crystal & symmetry & case & method & remark & result \\
\hline
Sn$_4$Zn$_2$Ba$_3$ & C2/m, no. 12 & - & r²SCAN & - & cell volume per atom 32.9 Å3/atom \\
Fe$_4$VNb & F$\bar{4}$3m, no. 216 & - & r²SCAN & - & principal EFG component V$_{zz}$ at the Nb site 0.00 ×10²¹ V/m²; principal EFG component V$_{zz}$ at the V site 0.00 ×10²¹ V/m²; principal EFG component V$_{zz}$ at the Fe site -5.13 ×10²¹ V/m²; (V$_{xx}$ − V$_{yy}$)/V$_{zz}$ at the Fe site 0.00 \\
Au$_4$Ag$_2$Ca$_3$ & C2/m, no. 12 & - & r²SCAN & - & unscreened Drude plasma frequency ħω_p 4.99 eV; lowest bare plasma energy over all polarisations 4.09 eV; lowest plasmon energy 8.40 eV; −Re(ε)/Im(ε) at a wavelength of 633 nm 0.50; solar absorptivity of the opaque material 37 %; luminous transmittance T$_{lum}$ for a 10 nm thin film 37 % \\
GaIn$_4$Mg$_4$ & I4/mmm, no. 139 & - & r²SCAN & metallic, and in good metals electrons carry most of the heat & B/G 3.38; speed of longitudinal sound waves 3.57 km/s; sound velocity v$_T$ (shear mode) 1.65 km/s; average sound speed v$_{avg}$ 1.85 km/s; Debye temperature (Θ$_D$) 195 K; κ$_L$,min 0.48 W/m·K \\
BaMgPtAl & R3m & - & r²SCAN & - & ε$_2$^inter(3 eV) 5.9; ε$_2$^inter(5 eV) 4.7 \\
Nb4ZnInC2 & P-6m2 & - & r²SCAN & - & reflectivity (450 nm) 51 %; reflectivity (550 nm) 45 %; reflectivity (633 nm) 46 %; reflectivity (650 nm) 46 % \\
HfY$_4$P$_5$ & I4/mmm, no. 139 & - & r²SCAN & - & unscreened plasma frequency 3.50 eV; v$_F$,rms 7.46 ×10⁵ m/s; ρ$_0$ × λ 30.7 ×10⁻¹⁶ Ω m²; minimum plasma energy ħω_p 3.03 eV; maximum plasma frequency 3.71 eV; figure of merit ρλ along the optimal transport axis 28.0 ×10⁻¹⁶ Ω m² \\
VTa$_2$S$_6$ & C2/m, no. 12 & - & r²SCAN+rVV10 & - & cell volume per atom 20.0 Å3/atom \\
Y4CoSe2S & P2/m & - & r²SCAN & - & elastic stiffness C46 16.9 GPa \\
SrSeS$_2$ & C2/c, no. 15 & - & r²SCAN+rVV10 shifted to the HSE06 gap & - & long-wavelength refractive index 2.36; optical permittivity ε$_{opt}$ 5.55; refractive index at 589 nm 2.69; birefringence Δn at long wavelengths 0.669; birefringence Δn at 589 nm 0.923; direct optical absorption onset E$_{onset}$ at 1 μm⁻¹ 1.78 eV \\
C$_{16}$H$_8$F$_3$NS$_3$ & P$\bar{1}$, no. 2 & - & HSE06 & - & calculated lowest direct bandgap 2.64 eV; calculated band gap in the presence of spin-orbit coupling 2.43 eV \\
BeZnTe$_2$ & P$\bar{4}$m2, no. 115 & - & r²SCAN+rVV10 & - & in-plane (ab) hole effective mass 0.38 m_e; hole effective mass along the c axis 0.48 m_e \\
Ta$_2$AuSe$_6$ & C2/m, no. 12 & - & r²SCAN+rVV10 & - & elastic stiffness C46 -4.5 GPa \\
AuFeCaP & P4/nmm, no. 129 & - & r²SCAN & - & average Bader charge of Ca 1.44 e; average Bader charge of Fe 0.43 e; average Bader charge of Au -0.55 e; average Bader charge of P -1.32 e \\
Y6Sb2Te3S & C2/m & 121Sb Mössbauer spectrum & r²SCAN+rVV10 & - & Sb isomer shift relative to InSb 1.68 mm/s; eQV_zz(Sb) -0.92 mm/s; principal EFG component V$_{zz}$ at the Sb site 2.11 ×10²¹ V/m²; (V$_{xx}$ − V$_{yy}$)/V$_{zz}$ at the Sb site 0.80 \\
AlAu$_8$Mn$_2$ & C2/m, no. 12 & - & r²SCAN & - & average Bader charge of Mn 1.03 e; average Bader charge of Au -0.48 e; average Bader charge of Al 1.74 e \\
Al$_4$Ni$_5$V & P4/mmm, no. 123 & - & r²SCAN & - & N(E$_F$) 0.53 per eV per atom \\
Pd$_6$NbTi & P4/mmm, no. 123 & - & r²SCAN & - & unscreened plasma frequency 3.23 eV; v$_F$,rms 2.72 ×10⁵ m/s; ρ$_0$ × λ 15.2 ×10⁻¹⁶ Ω m²; minimum plasma energy ħω_p 3.22 eV; maximum plasma frequency 3.24 eV; figure of merit ρλ along the optimal transport axis 14.3 ×10⁻¹⁶ Ω m² \\
Sn$_4$MgTe$_5$ & R$\bar{3}$m, no. 166 & - & r²SCAN+rVV10 & - & reflectivity (450 nm) 67 %; reflectivity (550 nm) 64 %; reflectivity (633 nm) 68 %; reflectivity (650 nm) 68 % \\
CoCuF$_4$ & Cmmm, no. 65 & - & r²SCAN+U & - & principal EFG component V$_{zz}$ at the Cu site 26.5 ×10²¹ V/m²; (V$_{xx}$ − V$_{yy}$)/V$_{zz}$ at the Cu site 0.24; Cu quadrupolar coupling constant C$_Q$ (absolute value) 141 MHz; highest nuclear quadrupole resonance frequency of copper 71.3 MHz; principal EFG component V$_{zz}$ at the Co site -9.21 ×10²¹ V/m²; (V$_{xx}$ − V$_{yy}$)/V$_{zz}$ at the Co site 0.43 \\
GaRhPt$_2$ & P4/mmm, no. 123 & - & r²SCAN & - & Ga 4p electron count per atom (filled states) 2.1; barycentre of the filled part of the Ga 4p band referenced to the Fermi energy -4.62 eV \\
ZnCeTlSe$_3$ & Cmcm, no. 63 & - & r²SCAN+rVV10 & - & net magnetization 0.00 μB per atom \\
Pt$_6$PdW & P4/mmm, no. 123 & - & r²SCAN & - & W 5d electron count per atom (filled states) 4.7; barycentre of the filled part of the W 5d band referenced to the Fermi energy -4.07 eV; Pd 4d electron count per atom (filled states) 9.3; barycentre of the filled part of the Pd 4d band referenced to the Fermi energy -2.55 eV; Pt 5d electron count per atom (filled states) 8.9; barycentre of the filled part of the Pt 5d band referenced to the Fermi energy -3.74 eV \\
Cs2Se & Fdd2 & - & r²SCAN+rVV10 & - & average Bader charge of Cs 0.74 e; average Bader charge of Se -1.47 e \\